Calculations on Ba2HfSe4 [I4/mmm] with DFT (r2SCAN) yield an E_f of -2.04 eV atom⁻¹.
With HSE12s, we obtain for MoNbSi4C6 [P3m1] a net spin moment of 0.07 μB per atom.
Calculations on GaW2C [R3m] with hybrid DFT (HSE06) yield a lowest zone-center optical phonon frequency (negative if imaginary) of 109.4 cm⁻¹.
Calculations on 3R-MoTe2 [R3m] with r2SCAN+rVV10+SOC yield an E − E_2H of 3.79 meV per atom.